Calculated properties

At the DD-PBE0 on HSE06 geometries level, a vanadium dopant on a Si site in β-Si₃N₄ in P6₃/m, no. 176 (charge -1, spin 1, about Cs symmetry, nucleus: Si with 4 N at 1.67 to 1.75 Å, 3.07 Å from the atom with the most spin, mean of 2 alike) (remark: the isotropic part lacks core polarization) shows an A_iso(²⁹Si) of -8.74 MHz and an axial component b of the ²⁹Si hyperfine tensor (A∥ = a + 2b) of -0.56 MHz.
At the r²SCAN on HSE06 geometries level, a Si antisite on the C site (Si_{C}) in 3C-SiC (3C polytype, charge +1, spin 1/2, about Cs symmetry, nucleus: Si with 3 C at 1.87 to 1.88 Å and 1 Si at 2.16 Å, 2.16 Å from the atom with the most spin) (remark: the isotropic part lacks core polarization) shows an A_iso(²⁹Si) of 8.96 MHz and an axial component b of the ²⁹Si hyperfine tensor (A∥ = a + 2b) of -0.97 MHz.